Simulation summary

The reaction AsH2* + H* → AsH* + H2(g) (elimination from an adsorbed fragment; the group's H leaves with the other site's H) at two bonded surface atoms (Ge-AsH2 and Ge-H) on otherwise H-covered Ge(110) (1.36 nm² cell) was studied in RPBE//r2SCAN+rVV10 (remark: not checked against measurements; the path's product lies well above the lowest), where its reaction energy with products at infinite separation equals 1.40 eV, its ΔE(ads. products), pre-desorption reaction energy equals 1.42 eV and its E<sub>des</sub> of the gaseous product equals -0.03 eV.
the reaction Hf(NH3)Cl4* → Hf(NH3)Cl3* + Cl* on Hf/N-terminated HfN(100) was studied in RPBE//rev-vdW-DF2 (remark: this method puts whole depositions too far uphill), where its ΔE<sub>rxn</sub> (species adsorbed separately) equals 0.49 eV.
the reaction Sc(MeCp)* → Sc* + (MeCp)* on Sc/Si-terminated ScSi(010) (axes c < a < b) was studied in optB88-vdW//rev-vdW-DF2 (remark: this method puts whole depositions too far uphill), where its ΔE<sub>rxn</sub> (species adsorbed separately) equals 0.63 eV.
Within RPBE//r2SCAN+rVV10, the reaction SiHCl* → SiCl* + H* (decomposition of an adsorbed fragment; the group's H moves to a surface Ge atom that is two bonds from its site) bridging the two atoms of one dimer (Ge and Ge) on otherwise clean Si(001)-2×1 with a top layer of Ge (2.36 nm² cell) (remark: not checked against measurements) is found to have a total-energy change on reaction of 0.34 eV.
The reaction SiMe3(NMe2) → SiMe3* + NMe2* (dissociative adsorption) on Ti(0001) surface, no adsorbates or surface termination groups (1.19 nm² cell) was studied in RPBE//r2SCAN+rVV10 (remark: not checked against measurements; its electronic state is in doubt; r2SCAN+rVV10's magnetism here may be an artefact), where its reaction energy ΔE, separated reactants → product equals -0.21 eV and its energy of the product at the best site found, relative to the separated reactants equals -0.28 eV.
Within RPBE//rev-vdW-DF2, Ir(100): cyclo[CH<sub>2</sub>CH<sub>2</sub>CH<sub>2</sub>CH<sub>2</sub>CH<sub>2</sub>CH<sub>2</sub>]* → cyclo[CH<sub>2</sub>CH<sub>2</sub>CH<sub>2</sub>CH<sub>2</sub>CH<sub>2</sub>CH]* + H* (remark: not checked against measurements) is found to have a ΔE<sub>rxn</sub> (species adsorbed separately) of 0.05 eV.
Within optB88-vdW//rev-vdW-DF2, the surface reaction PF<sub>2</sub>_ads → PF_ads + F_ads on RuAl(110), Al/Ru termination (remark: not checked against measurements) is found to have a ΔE<sub>rxn</sub> (species adsorbed separately) of -0.20 eV.
Within r2SCAN+rVV10//rev-vdW-DF2, the reaction Ni(tmeda)Cl2* + Al* → Ni(tmeda)Cl* + AlCl* on Al-terminated Ni2Al3(10-11) (tmeda: tetramethylethylenediamine) (remark: this method puts whole depositions too far uphill) is found to have a ΔE<sub>rxn</sub> (species adsorbed separately) of -0.29 eV.
the reaction SiH4* → SiH3* + H* on Ni-terminated δ-Ni2Si(100) (axes b < a < c) precovered with 2.9 CH2CHCH2 per nm² (1.05 nm² cell) was studied in optB88-vdW//rev-vdW-DF2 (remark: not checked against measurements; the layer rearranges into a higher form than its reference, and a lower one may exist), where its ΔE<sub>rxn</sub> (species adsorbed separately) equals -0.08 eV.
adsorbed Mo(CO)3 splitting into adsorbed Mo(CO)2 and CO on tetragonal MoSi2(110) with Mo/Si termination was studied in r2SCAN+rVV10//rev-vdW-DF2 (remark: this method puts whole depositions too far uphill), where its ΔE<sub>rxn</sub> (species adsorbed separately) equals -0.53 eV.
Within r2SCAN+rVV10, the reaction SiF4(g) → SiF3* + F* (dissociative adsorption) at two neighbouring top atoms (bare Si and bare Si) on otherwise H-covered 4H-SiC(0001) (0.98 nm² cell) (remark: not checked against measurements; its electronic state is in doubt) is found to have a reaction energy ΔE, separated reactants → product of -2.87 eV.
Within r2SCAN+rVV10, the reaction Pb (adatom) + Si (top layer) → Pb (top layer) + Si (adatom) (an adatom's exchange into the top layer) on clean Si(001)-(2×1) under +1.5% biaxial strain (2.44 nm² cell) (remark: not checked against measurements; a bare dimer is flat rather than buckled in some state; on this stretched face a flat dimer may be lower) is found to have an energy of the products relative to the reactants of 0.42 eV and a reaction energy to the product at the most stable site found of 0.28 eV.
Within RPBE//rev-vdW-DF2, HCOOH* → HCO* + OH* on Mo(110) precovered with 6.2 O atoms/nm² (1.12 nm² cell) (remark: not checked against measurements) is found to have a ΔE<sub>rxn</sub> (species adsorbed separately) of -1.15 eV.
the reaction TaH(NH3)Cp2* → Ta(NH3)Cp2* + H* on N-terminated ε-TaN(10-11) was studied in r2SCAN+rVV10//rev-vdW-DF2 (remark: this method puts whole depositions too far uphill; an adsorbate's ring lies on the surface, and has nearly left its metal), where its ΔE<sub>rxn</sub> (species adsorbed separately) equals -0.95 eV.
Within rev-vdW-DF2, the reaction HCN* → CH* + N* on Si/Ti-terminated Ti5Si3(0001) (remark: not checked against measurements; the program warned about an electronic state; an adsorbed atom has sunk below the surface) is found to have a ΔE<sub>rxn</sub> (species adsorbed separately) of -2.21 eV.
Within r2SCAN+rVV10//rev-vdW-DF2, the bond-breaking step CCCCC* → CCC* + C2* on η2-CuAl(001) (b < c < a) terminated in Al/Cu (remark: not checked against measurements) is found to have a ΔE<sub>rxn</sub> (species adsorbed separately) of 0.95 eV.
Within r2SCAN+rVV10//rev-vdW-DF2, the reaction H2* → 2 H* on Ru(0001) precovered with 2.5 (MeCp) per nm² (1.59 nm² cell) (remark: not checked against measurements; an adsorbed state may be short-lived) is found to have a ΔE<sub>rxn</sub> (species adsorbed separately) of -0.87 eV.
Within ωB97M-V//r2SCAN+rVV10, the reaction O-H* + O-Ta(NMe2)4* → (O)2Ta(NMe2)3* + HNMe2 (later ligand exchange; following O-H* + Ta(NMe2)5 → O-Ta(NMe2)4* + HNMe2; the grafted Ta is bonded to one O and one OH of the surface) on amorphous Ta<sub>2</sub>O<sub>5</sub> surface with an OH density of 4.7 nm⁻² (1.27 nm² cell) (remark: not checked against measurements; one patch of a glass that a learned potential made) is found to have a reaction energy with products at infinite separation of 0.21 eV, a reaction energy including product desorption, at the best site found of -0.08 eV, a ΔE(ads. products), pre-desorption reaction energy of -1.01 eV and an E<sub>des</sub> of the gaseous product of 1.22 eV.
the SiFI3* → SiFI2* + I* elementary reaction on Si-terminated ZrSi2 ((021) facet, axes c < a < b) was studied in RPBE//rev-vdW-DF2 (remark: not checked against measurements), where its ΔE<sub>rxn</sub> (species adsorbed separately) equals -1.29 eV.
The etch step (*Cl)2(*O)2(*OH)3YCl → the surface without it + YCl3(g) (YCl3 leaving; once the site has reacted with 3 HCl) on pristine bixbyite Y<sub>2</sub>O<sub>3</sub>(111) (1.94 nm² cell) was studied in rev-vdW-DF2//r2SCAN+rVV10 (remark: not checked against measurements; it's only for a move to another site), where its ΔE (adsorbed products, before desorption) equals 1.43 eV.
The reaction Ge-Se + NH3 → Ge-NH2 + H-Se of one molecule with one Ge-Se bond in vitreous GeSe (at one 2.4 Å bond picked as typical, with the attacked Ge bonded to 4 Se, and the leaving Se to 2 Ge at an angle of 98° to the bond) was studied in rev-vdW-DF2 on r2SCAN+rVV10 geometries (remark: the same calculation in r2SCAN+rVV10 missed its lab check on reaction energies; a learned potential made the glass), where its ΔE<sub>rxn</sub> (vs. free molecule + empty glass, negative = favourable) equals 1.32 eV.
the CH<sub>3</sub>CH<sub>2</sub>C* → CH<sub>3</sub>CHC* + H* step on a θ-CuAl<sub>2</sub>(101) slab with mixed Al/Cu termination was studied in RPBE//rev-vdW-DF2 (remark: not checked against measurements), where its ΔE<sub>rxn</sub> (species adsorbed separately) equals 0.09 eV.
the step MoBr* → Mo* + Br* on the Si-terminated Mo<sub>3</sub>Si(110) surface with a Si precoverage of 14.8 nm⁻² (1.35 nm² cell) was studied in RPBE//rev-vdW-DF2 (remark: this method puts whole depositions too far uphill; the surface itself rearranges; the layer has a lower arrangement that the search missed), where its ΔE<sub>rxn</sub> (species adsorbed separately) equals 0.63 eV.
The reaction CCTBA → CO* + C11H10Co2O5* (dissociative adsorption) on unpassivated monoclinic HfO<sub>2</sub>(-111) surface (1.31 nm² cell) was studied in RPBE//r2SCAN+rVV10 (remark: not checked against measurements), where its reaction energy ΔE, separated reactants → product equals 2.69 eV and its energy of the product at the best site found, relative to the separated reactants equals 1.46 eV.
Within r2SCAN on r2SCAN+rVV10 geometries, the reaction Si-O + H2 → Si-H + H-O of one molecule with one Si-O bond in amorphous SiO_x (x = 1.5) in a supercell of composition Si<sub>44</sub>O<sub>66</sub> (lowest found in a search over such bonds) (remark: the same calculation in r2SCAN+rVV10 missed its lab check on reaction energies; the glass is a bond-switching model) is found to have a ΔE<sub>rxn</sub> (vs. free molecule + empty glass, negative = favourable) of 0.70 eV.
The reaction Ga-O + HCl → Ga-Cl + H-O of one molecule with one Ga-O bond in vitreous Ga<sub>2</sub>O<sub>3</sub> (at one 2.01 Å bond picked as typical, with the attacked Ga bonded to 6 O, and the leaving O to 3 Ga at angles of 107° and 131° to the bond) was studied in r2SCAN+rVV10 (remark: this method missed its lab check on reaction energies; a learned potential made the glass; other bonds change too; the search is unsure in glasses with a metal; the molecule falls apart with no barrier), where its ΔE<sub>rxn</sub> (vs. free molecule + empty glass, negative = favourable) equals 0.69 eV.
Within HSE06-D3(BJ)//r2SCAN+rVV10, the ligand transfer F* + TiCl4 → Cl* + TiFCl3, which hands Cl to the added Al atom (originally bonded to 5 F; already with 2 Cl in place of as many F) on defective α-AlF<sub>3</sub>(01-12) surface with one AlF<sub>3</sub> added as an ad-unit (1.92 nm² cell) (remark: not checked against measurements; other bonds change too) is found to have a reaction energy to the adsorbed products, referenced to the separated reactants, excluding desorption of -1.21 eV.
the AlI<sub>2</sub>–F bond-breaking step AlFI<sub>2</sub>* → AlI<sub>2</sub>* + F* on Al-terminated D023-ZrAl<sub>3</sub>(110) was studied in rev-vdW-DF2 (remark: this method puts whole depositions too far uphill), where its ΔE<sub>rxn</sub> (species adsorbed separately) equals 0.19 eV.
Within r2SCAN+rVV10//rev-vdW-DF2, the reaction Ni(tmeda)Cl2* → NiCl2* + tmeda* on Ni(111) (tmeda: tetramethylethylenediamine) (remark: this method puts whole depositions too far uphill; may be bound too weakly, as this method favours another spin) is found to have a ΔE<sub>rxn</sub> (species adsorbed separately) of -0.29 eV.
the reaction Al(CH3)3* → Al(CH3)2* + CH3* on Al/Rh-terminated RhAl(110) precovered with 5.9 Cl per nm² (1.01 nm² cell) was studied in RPBE//rev-vdW-DF2 (remark: this method puts whole depositions too far uphill; the layer rearranges into a higher form than its reference, and a lower one may exist), where its ΔE<sub>rxn</sub> (species adsorbed separately) equals -0.52 eV.
the reaction PFO* → PO* + F* on Rh(100) was studied in r2SCAN+rVV10//rev-vdW-DF2 (remark: not checked against measurements), where its ΔE<sub>rxn</sub> (species adsorbed separately) equals 0.02 eV.
The ligand transfer O* + PF5 → O-PF4* + F*, which hands F to a top Si atom (originally bonded to 4 O) on a-SiO<sub>2</sub> with free OH at 1.4 per nm² (1.45 nm² cell) was studied in ωB97M-V//r2SCAN+rVV10 (remark: not checked against measurements; one patch of a glass that a learned potential made; other bonds change too; the site is in a strained three-membered ring; the surface is metastable, as it has a lower form), where its ΔE<sub>rxn</sub> (separated reactants → product) equals -2.11 eV.